r²SCAN predicts that γ''-NbNi3 (space group I4/mmm) (+2% uniaxial strain along [001], other dimensions held) has a density of states within about 0.2 eV of the Fermi level of 0.402 states/eV per atom, a mean Fermi velocity of 4.159 10⁵ m/s, an energy relative to the unstrained cell of 4.462 meV/atom and a uniaxial stress, positive in tension of 6.315 GPa.